DFT results

HSE06+BSE run on CsK2AsO4 (space group I-42m), +1% uniaxial strain along [110], other dimensions held finished: Eb^exc of the direct-exciton ground state = 1.197 eV, refractive index n at 589 nm with electron-hole interaction = 1.724
G0W0+BSE run on cubic AlK₃F₆, +2% biaxial strain in the (001) plane, other dimensions held finished: Eb^exc of the direct-exciton ground state = 1.778 eV, refractive index n at 589 nm with electron-hole interaction = 1.377 [experiment: unstrained AlK3F6 (I41/a): refractive index 1.377 (at 589 nm)]
HSE06+BSE run on ScCs₃F₆ (space group Fm-3m), on the lattice of Rb3ScF6 finished: Eb^exc of the direct-exciton ground state = 2.277 eV, optical gap (lowest bright exciton) = 6.532 eV, threshold energy for strong absorption (10 per micrometer) = 7.161 eV, reflectivity at 589 nm = 5.378 %, n(589 nm) = 1.604
HSE06+BSE run on Al₄AgLi₃O₈ (space group R-3m) finished: Eb^exc of the direct-exciton ground state = 1.111 eV, optical gap (lowest bright exciton) = 4.779 eV, refractive index n at 589 nm with electron-hole interaction = 1.880